r²SCAN gives GaRuFe [Pm, monoclinic] a density of states within about 0.4 eV of the Fermi energy of 0.525 states/eV per atom, an electron spin polarization in an energy window around E_F of -31.07 %, a maximum site-projected spin moment of 3.189 Bohr magnetons and an energy relative to the composition-weighted average of Fe2Ga and Ru2Ga in their Cmcm forms of -37.61 meV per atom.
M11-L gives a neutral Mg interstitial in Mg3Y3PtCuZn [P3] (27-atom cell) a density of states within about 0.4 eV of the Fermi energy of 0.646 states/eV per atom.
LDA predicts that VTi2Si3 [Amm2, orthorhombic] has a density of states within about 0.4 eV of the Fermi energy of 0.703 states/eV per atom.
HSE06 predicts that the point defect Zn_{Al} in Al3Nb4 [Cmmm, orthorhombic] (1 in 12) has a density of states within about 0.4 eV of the Fermi energy of 0.588 states/eV per atom.
r2SCAN-L predicts that the point defect P_{O} (next to 6 La) in CdLa3O4 [Pm-3m, cubic] (12.5% P) has a density of states within about 0.4 eV of the Fermi energy of 0.368 states/eV per atom.
r2SCAN+rVV10 gives a neutral Se-on-Mo antisite (site 2 of 2) in Mo2SnSe6 [Cm] (27-atom cell) (remark: doubtful: the cells may differ in a second way, such as a distortion that only some of them made, so their differences needn't come from the stated change) a density of states within about 0.4 eV of the Fermi energy of 0.281 states/eV per atom.
HSE06 gives Bi substituting for Sn (site 1 of 3) in Sn3Sb4 [C2/m] (1 in 18) a density of states within about 0.4 eV of the Fermi energy of 0.323 states/eV per atom.
PBEsol gives Mn4GeS8 [F-43m, cubic] a density of states within about 0.4 eV of the Fermi energy of 0.366 states/eV per atom, an electron spin polarization in an energy window around E_F of 31.48 %, a G_Hill of 47.91 GPa, a Young's modulus (Voigt–Reuss–Hill average) of 121.6 GPa, an elastic tensor component C11 of 140.9 GPa and an elastic tensor component C12 of 61.38 GPa.
LDA predicts that Al7Ag5Y [C2, monoclinic] has a density of states within about 0.4 eV of the Fermi energy of 0.259 states/eV per atom.
r2SCAN+SOC gives Zr2O [P-31m] (remark: doubtful: the average over energy may be far from the value at the Fermi level itself, and can even change the other way) a density of states within about 0.4 eV of the Fermi energy of 0.434 states/eV per atom.
r2SCAN+SOC gives Ga3AlLu4C4 [Cm, monoclinic] a density of states within about 0.4 eV of the Fermi energy of 0.114 states/eV per atom.
HSE06 gives the point defect Si_{Ga} (5-fold site) in Al4Ga3MgSr2 [C222, orthorhombic] (1 in 9) a density of states within about 0.4 eV of the Fermi energy of 0.226 states/eV per atom.
LDA gives the point defect V_{S}× (next to 4 In) in In4SnMnS8 [R3m, rhombohedral] (28-atom cell) (remark: not the ground state) a density of states within about 0.4 eV of the Fermi energy of 0.268 states/eV per atom, an electron spin polarization in an energy window around E_F of -58.05 %, a net μ_spin per cell of 2.336 Bohr magnetons and a maximum site-projected spin moment of 1.553 Bohr magnetons.
PBEsol predicts that Mg7Sb [Fm-3m, cubic] has a density of states within about 0.4 eV of the Fermi energy of 0.402 states/eV per atom.
r2SCAN+SOC gives the point defect Ca_{Zn}× (5-fold site) in SnZn3Au4Ca2 [P-4m2, tetragonal] (30-atom cell) a density of states within about 0.4 eV of the Fermi energy of 0.372 states/eV per atom.
LAK predicts that Nb3Ti4C3N4 [I4mm, tetragonal] has a density of states within about 0.4 eV of the Fermi energy of 0.385 states/eV per atom.
r2SCAN+D4 predicts that the point defect V_{Sb}× (site 2 of 4) in Sb8Te3 [C2/m, monoclinic] (33-atom cell) has a density of states within about 0.4 eV of the Fermi energy of 0.278 states/eV per atom.
r2SCAN+rVV10 predicts that Ni7Ti [P-6m2, hexagonal] has a density of states within about 0.4 eV of the Fermi energy of 1.116 states/eV per atom, an electron spin polarization in an energy window around E_F of -57.74 % and a maximum site-projected spin moment of 0.704 Bohr magnetons.
r2SCAN+rVV10 gives W substituting for Ta (site 1 of 3) in Hf2Ta5C7 [R-3m] (20% W) a density of states within about 0.4 eV of the Fermi energy of 0.273 states/eV per atom.
HSE06 predicts that PdLaMg2 [Cmcm, orthorhombic] has a density of states within about 0.4 eV of the Fermi energy of 0.461 states/eV per atom, a G_Hill of 25.09 GPa, a Young's modulus (Voigt–Reuss–Hill average) of 65.38 GPa, a Poisson's ratio (Voigt–Reuss–Hill average) of 0.303, a longitudinal sound speed in the polycrystalline material of 4.162 km/s and a polycrystalline transverse sound velocity of 2.213 km/s.
BEEF-vdW gives a neutral Zr vacancy (7-fold site) in Zr5Si4 [P63/mcm] (36-atom cell) a density of states within about 0.4 eV of the Fermi energy of 0.592 states/eV per atom.
MVS gives Cr5MgSe8 [I-4m2, tetragonal] a density of states within about 0.4 eV of the Fermi energy of 0.291 states/eV per atom, an electron spin polarization in an energy window around E_F of 99.96 % and a maximum site-projected spin moment of 3.720 Bohr magnetons.
vdW-DF-cx gives the point defect V_{Pt}× (next to 4 Al and 8 Pt) in AlPt6Mg [P4/mmm, tetragonal] (32-atom cell) a density of states within about 0.4 eV of the Fermi energy of 0.700 states/eV per atom.
rev-vdW-DF2 gives Ir2RuY4 [R-3m, rhombohedral] a density of states within about 0.4 eV of the Fermi energy of 0.542 states/eV per atom.
HSE06 gives the point defect Ag_{In} in In2Ru [P4/mmm, tetragonal] (1 in 16) a density of states within about 0.4 eV of the Fermi energy of 0.355 states/eV per atom.
r²SCAN predicts that the point defect Nb_{Ag}× in AlAgMo3Nb3 [R3, rhombohedral] (32-atom cell) has a density of states within about 0.4 eV of the Fermi energy of 0.952 states/eV per atom.
LDA gives V2Mo2Se7Te [Cm, monoclinic] a density of states within about 0.4 eV of the Fermi energy of 0.326 states/eV per atom, an electron spin polarization in an energy window around E_F of -12.31 % and a maximum site-projected spin moment of 1.036 Bohr magnetons.
r²SCAN predicts that the point defect Ni_{Ge} in WGe2 [I4/mmm, tetragonal] (25% Ni) has a density of states within about 0.4 eV of the Fermi energy of 0.810 states/eV per atom.
BLYP gives Co2Pt2Ni5 [C2/m] a density of states within about 0.4 eV of the Fermi energy of 1.339 states/eV per atom, an electron spin polarization in an energy window around E_F of -59.34 % and a maximum site-projected spin moment of 1.773 Bohr magnetons.
PBEsol predicts that Ag2V3SbS6 [P-62m, hexagonal] has a density of states within about 0.4 eV of the Fermi energy of 0.502 states/eV per atom.
r2SCAN+SOC gives Ti2Ag [I4/mmm] a density of states within about 0.4 eV of the Fermi energy of 0.735 states/eV per atom.
PBEsol+SOC gives AuCu3-type UPb3 [Pm-3m] (remark: not the ground state; doubtful) a density of states within about 0.4 eV of the Fermi energy of 1.554 states/eV per atom, a maximum site-projected spin moment of 1.672 Bohr magnetons and a largest orbital moment magnitude on any atom of 2.913 Bohr magnetons. Experimentally, it has an ordered moment of 1.7 μB (AuCu3 type, for U, neutron diffraction or Mössbauer).